Simulation summary

- Zn2PCl (P3m1), +3% biaxial strain in the (0001) plane: HSE06 calculated smallest direct gap 0.522 eV